Simulation summary

| crystal | space group | case | method | remark | result |
|---|---|---|---|---|---|
| SiH2(NEt2)2 adsorbed on 4H-SiC(0001), with one OH on each top Si atom | - | adsorbed as the whole molecule, 0.56 per square nanometre | r²SCAN+rVV10 | an idealized termination | slab deformation energy 0.01 eV; E_def(adsorbate) 0.07 eV; adsorbate-surface interaction energy relative to the deformed fragments -0.74 eV; change in nonlocal dispersion energy on adsorption -0.54 eV |
| reaction MoO(PhEt)* → Mo(PhEt)* + O* on Mo(111) | - | PhEt: ethylbenzene | r²SCAN+rVV10//rev-vdW-DF2 | the same calculation in rev-vdW-DF2 missed its lab check | activation energy (E_a) relative to the adsorbed reactant state 0.88 eV |
| polar orthorhombic (Pca21) HfO2 with Zr on 25% of the cation sites, with the dopants filling adjacent cation planes in turn, normal to the polar phase's a axis | - | stress-free, Hf24Zr8O64 cell | HSE06 | not checked against measurements | ε_∞ (mean) 4.49 |
| β-Si3N4(0001) with 6.0 NH2/nm² and 6.0 NH/nm² | - | band of the C-H stretch of CH bonded to two C and Hf (5 modes per cell) at the reacting site after the step N-H* + HfCp(NMe2)3 → N-Hf(C5H5)(NMe2)2* + HNMe2, slab model with a cell area of 1.5 nm² | rev-vdW-DF2 | the product may have lower forms | average length of the stretching bonds 1.089 Å |
| a-InGaZnO (In:Ga:Zn = 1:2:1) | - | Zn atom (bonded to 4 O; to 5 O without the defect; 2.53 Å from the defect) at an O vacancy holding one H (charge +1; as H on metal; the missing O was bonded to 1 In, 1 Ga and 1 Zn; nearest metals Ga at 1.8 Å, In at 2.1 Å, Zn at 2.5 Å, Ga at 2.8 Å and Zn at 3.4 Å) | LAK on r²SCAN geometries | such values missed their lab check; a learned potential made the glass | ⁶⁷Zn NMR quadrupolar coupling parameter C_Q -29.6 MHz |
| a-HfO2 slab with 6.7 surface OH per nm² | - | reaction O-H* + Hf(MeCp)2Me(OMe) → O-Hf(MeCp)2(OMe)* + CH4 (Hf(MeCp)2Me(OMe) = methoxo(methyl)bis(methylcyclopentadienyl)hafnium) at a full inhibitor layer of acetylacetone (enol) (bound by Hacac + OH* → C5H7O2* + H2O; 3.3 per nm²), less one molecule per cell,, 1.19 nm² periodic slab model | HSE06-D3(BJ)//r²SCAN+rVV10 | not checked against measurements; an unconfirmed saddle; one patch of a glass that a learned potential made | transition-state energy referenced to the reactants at infinite separation 1.14 eV; activation barrier from the adsorbed state 2.07 eV; increase in TS energy caused by the inhibitor, relative to the uninhibited surface, each at its best site 1.80 eV |
| indium vacancy with incorporated hydrogen near the interface between amorphous Al2O3 and the amorphous In3GaZn2O8 beneath it | - | 2.3 Å deep in a-In3GaZn2O8, measured from interface 1 | r2SCAN | one site in one model; the passivant doesn't stay bonded at the defect; this method missed its lab check | equilibrium O-H bond length, charge state +1 0.980 Å; harmonic O-H stretch wavenumber, charge state +1 3447 cm-1; anharmonic ν(O-H), q = +1 3191 cm-1; O-D stretch frequency in the harmonic approximation, charge state +1 2509 cm-1; anharmonic O-D stretching frequency, charge state +1 2374 cm-1 |
| first intermediate in the aqueous cleavage of the Si-O bond of Si(OH)3-OAl(OH)3⁻ (a cluster model of a silicate of Al) by HF2⁻ | - | 3 further explicit waters, etchant at 1 mol/L, associative path; at this point: adduct | B3LYP-D4/C-PCM | continuum solvation is poor at so high a charge | r(Si–O_leaving) 1.635 Å; length of the new Si-F bond 1.801 Å; entering group–reaction centre–leaving group bond angle 92 deg |
| asymmetric 61.9° grain boundary (1 -5 5)/(-7 -1 1) (Σ17) in A15 Mo3Al | - | - | r²SCAN + Landauer transport | this method missed its lab check on pure metals' clean boundaries; may depend on the cell's size; may not be converged | RA product 2.87 fΩ m²; 1 − T̄ for electrons incident from the (1 -5 5) grain (T̄ = mean transmission probability) 57.8 %; 1 − T̄ for electrons incident from the (-7 -1 1) grain (T̄ = mean transmission probability) 62.4 %; Landauer G/A 0.2093 ×10¹⁵ S/m² |
| HF adsorbed on bare tetragonal SrTiO3(001) with TiO2 termination | - | coverage 0.83 per nm², reacted: split into F (on Ti) and H (on O), 1 F-H bond opened | r²SCAN+rVV10 | not checked against measurements; the real surface's reconstruction is left out; other products may be lower | reactive adsorption energy relative to the gas-phase molecule (negative = exothermic) -2.03 eV |
| a single Cu adatom on W(110) with Zn in a quarter of its top layer | - | - | transition-state theory on RPBE with r²SCAN+rVV10's prefactor | not checked against measurements; the added element's arrangement is assumed | jump rate per path along the easiest diffusion direction at 25 °C 11000 s⁻¹; jump rate per path along the easiest diffusion direction at 100 °C 480000 s⁻¹; jump rate per path along the easiest diffusion direction at 250 °C 3.5e+07 s⁻¹; jump rate per path along the easiest diffusion direction at 400 °C 3.8e+08 s⁻¹ |
| Cl at the coherent interface of Rh(111) with Ru(0001) | - | one solute atom per 0.75 nm², matched at 1:1 surface cells, rotated by 0°, Ru strained by -0.6% and -0.6% | RPBE | the same calculation in r2SCAN missed its lab check; an idealized interface, with no sites tried inside the Ru; the conductor would break within itself first | solute-induced change in the work of separation per solute atom in the Rice-Wang model, solute on the Rh side after fracture (negative = embrittling) -4.58 eV |
| InGaZnO4 | P2/m | interstitial F, Ga and Zn ordered in rows, charge 0, spin 1/2, about Cs symmetry, nucleus: F with 2 Zn at 1.93 Å and 1 Ga at 2.03 Å, part of the defect, 2.31 Å from the atom with the most spin | HSE06 | in a test radical the isotropic part was over 25% off the all-electron value | principal fluorine-19 hyperfine coupling closest to zero 36.3 MHz; middle-magnitude ¹⁹F HFC tensor principal component 36.4 MHz; largest-magnitude principal value of the ¹⁹F hyperfine tensor 209 MHz; core-electron contribution A_1c to the ¹⁹F Fermi contact term -37.7 MHz |
| e + CH2NH2 → CH2 + NH2+ + 2e (dissociative ionization, gas phase) | - | parent molecule: aminomethyl radical | PBE0-D3(BJ)//ωB97X-D3(BJ) | not checked against measurements | E_th (thermochemical, 0 K) 15.47 eV |
| SiH2CH3 adsorbed on the Si-terminated NiSi2(111) surface | - | - | optB88-vdW//rev-vdW-DF2 | the same calculation in rev-vdW-DF2 missed its lab check | formation energy w.r.t. CH4(g) + SiH4(g) + H2(g) -0.53 eV |
| diamond cubic Si | Fd-3m | interstitial Al, charge +2, spin 1/2, about Td symmetry, nucleus: Si with 4 Si at 2.35 to 2.36 Å, 8.18 Å from the atom with the most spin, mean of 12 alike | PBEsol on HSE06 geometries | another electronic state than HSE06's; not a gapped ground state in this method; the isotropic part lacks core polarization | isotropic HFCC of ²⁹Si 0.08 MHz; ²⁹Si dipolar hyperfine coupling T (A∥ = a_iso + 2T) 0.05 MHz |
| clean Au(111) | - | ordered monolayer of the thiol C7H8S (R-SH → RS* + ½ H2, R = benzyl), 4.58 molecules/nm², 2 per cell | optB88-vdW on rev-vdW-DF2 geometries | not checked against measurements; noisy by about 0.05 eV; without the herringbone reconstruction | Φ_bare 5.50 eV |
| hydrogenated amorphous silicon carbonitride (SiCN:H) with 39% H (modelled as Si36N22C28H54) | - | reaction Si-N + HBr → Si-Br + H-N of one molecule with one Si-N bond, at one 1.76 Å bond picked for a low transition state, with the attacked Si bonded to 1 H, 1 N and 2 C, and the leaving N to 3 Si at angles of 112° and 128° to the bond | r²SCAN on r²SCAN+rVV10 geometries | barely checked against measurements; the glass is a bond-switching model; probably about 0.2 eV too low, to judge by coupled cluster on molecules; a higher saddle may lie on the way | energy of the activated complex relative to the free gas and the bare glass 0.52 eV |
| hydroxylated α-quartz SiO2(0001) with 9.7 geminal silanols per nm² | - | etch step (*O)2Si(OH)2 + HCl(g) → (*O)2SiCl(OH) + H2O(g) (HCl replacing OH), in-plane supercell area: 1.44 nm2 | r²SCAN+rVV10 | - | new silicon–chlorine bond length in the product 2.05 Å |
| clean a-Al2O3 surface | - | reaction [C4H12NSi]* + MoCl5 → Cl* + [C4H12NSi]MoCl4* at a full inhibitor layer of (dimethylamino)trimethylsilane (bound by SiMe3(NMe2) → SiC4H12N* + CH3*; 0.9 per nm²), 1.11 nm² periodic slab model | optB88-vdW//r²SCAN+rVV10 | not checked against measurements; from a constrained structure, not a true saddle; one patch of a glass that a learned potential made; the true top may be higher | transition-state energy referenced to the reactants at infinite separation 0.13 eV; activation barrier from the adsorbed state 1.74 eV |
| Al7BN8 | #8 | C interstitial (C_i), chemically ordered alloy, growth conditions giving the lowest formation energy, Δμ(C) = 0 eV with respect to elemental C | r²SCAN with HSE06 band edges | a lower state may be missing; not checked against measurements | formation energy E_f of the defect with charge +2 for a Fermi level at the top of the valence band -1.05 eV; formation energy E_f of the defect with charge +1 for a Fermi level at the top of the valence band 1.61 eV; formation energy E_f of the defect with charge 0 for a Fermi level at the top of the valence band 4.16 eV; formation energy E_f of the defect with charge -1 for a Fermi level at the top of the valence band 7.70 eV; formation energy E_f of the defect with charge -2 for a Fermi level at the top of the valence band 11.60 eV; defect formation energy at mid-gap 4.03 eV |
| gas-phase reaction Zr(nBu)(NMe2)3 → Zr(NMe2)3 + nBu | - | - | a collision-limit estimate on PBE0-D3(BJ) | not checked against measurements | log10(k∞,max/s⁻¹) at 200 °C -10.5; log10(k∞,max/s⁻¹) at 300 °C -5.2; log10(k∞,max/s⁻¹) at 400 °C -1.4 |
| clean Ru(0001) | - | reaction [C4H7O2]* + Ru(EtCp)2 → EtCp* + [C4H7O2]Ru(EtCp)* (Ru(EtCp)2 = bis(ethylcyclopentadienyl)ruthenium) at a full inhibitor layer of butanoic acid (bound by nPrCOOH → C4H7O2* + ½ H2; 6.3 per nm²), supercell area 1.57 nm², p_gas = 10 Pa | transition-state theory on optB88-vdW//r²SCAN+rVV10 | not checked against measurements; a structure isn't fully relaxed; a surface atom is drawn up, over an unknown barrier; from a constrained structure, not a true saddle; its electronic state is in doubt; with estimated vibrations | lg(k/s⁻¹) for the reaction starting from the adsorbed state, 250 °C -92.4 |
| the gas-phase dissociative electron attachment e⁻ + Ru(C6H6)2 → Ru(C6H6)⁻ + C6H6 | - | - | ωB97M-V//ωB97X-D3(BJ) | not checked against measurements | E_th (thermochemical, 0 K) 1.60 eV |
| TiSi2(131) surface step SiHF(ad) → SiF(ad) + H(ad) (Strukturbericht C54, Si/Ti-terminated, cell edges a < b < c) | - | - | harmonic transition-state theory on RPBE//rev-vdW-DF2 | - | 200 °C forward rate constant, log10(k/s⁻¹) 9.6; 300 °C forward rate constant, log10(k/s⁻¹) 10.3; 400 °C forward rate constant, log10(k/s⁻¹) 10.8; log10 of the reverse reaction rate per site in s⁻¹ at unit coverages and 300 °C 11.5 |
| H2S adsorbate on the (110) face of chlorinated rutile TiO2, 2.6 terminal Cl/nm² and 2.6 bridging Cl/nm² | - | adsorbed as the whole molecule, 0.87 per square nanometre | r²SCAN+rVV10 in VASP | not checked against measurements; depends on the slab's thickness | adsorption energy, negative when adsorption is favourable -0.93 eV |
| AlF adsorbed on Rh(211) | - | - | rev-vdW-DF2 | - | d(Al_ads–Rh_surf), shortest 2.54 Å; Al–F bond length in the adsorbate 1.67 Å |
| the gas-phase dissociative electron attachment e⁻ + EtCOOH → CH3CH2CO + OH⁻ | - | parent molecule: propionic acid | B2GP-PLYP-D3(BJ)//ωB97X-D3(BJ) | not checked against measurements | E_th (thermochemical, 0 K) 2.83 eV |
| dissociative attachment process e + SiF(OH) → F + Si(OH)⁻ in the gas phase | - | - | r²SCAN-D4//ωB97X-D3(BJ) | not checked against measurements | E_th (thermochemical, 0 K) 5.84 eV |
| gas-phase reaction WCl5 + HOSiH2OSiH2OH → W(OSiH2OSiH2OH)Cl4 + HCl | - | second reactant: a molecular model of a pair of neighbouring silanols; surface modeled: silica | transition-state theory with Eckart tunneling on r²SCAN-D4//ωB97X-D3(BJ) | not checked against measurements; a proton relay through the neighboring OH wasn't searched, and can be far lower; overstated, as the saddle lies below the reactants; strong spin-orbit coupling is left out | base-10 logarithm of the limiting high-pressure rate constant k_∞ in cm³ molecule⁻¹ s⁻¹ at 100 °C -13.1; base-10 logarithm of the limiting high-pressure rate constant k_∞ in cm³ molecule⁻¹ s⁻¹ at 200 °C -13.7; base-10 logarithm of the limiting high-pressure rate constant k_∞ in cm³ molecule⁻¹ s⁻¹ at 300 °C -14.1; base-10 logarithm of the limiting high-pressure rate constant k_∞ in cm³ molecule⁻¹ s⁻¹ at 400 °C -14.3 |
| a-InGaZnO (In:Ga:Zn = 4:2:3) | - | In atom (bonded to 6 O at 2.08 to 2.32 Å), defect-free, melt-quenched sample 2 | LAK on r²SCAN geometries | such values missed their lab check, which had only other elements; a learned potential made the glass; the sign means little, as η is near 1 | ¹¹⁵In nuclear quadrupole coupling constant (C_Q) -147 MHz |
| wurtzite-type AlN doped with zinc on 8.33% of the cation sites and oxygen on 8.33% of the anion sites | - | unstressed, one Al44Zn4N44O4 SQS, +P to −P along the lowest unconstrained path located, 48 f.u. switched | r²SCAN+rVV10 | - | V_TS per cation 21.35 Å3; transition-state c/a ratio 1.617; computed electronic band gap (at the transition state) 3.8 eV |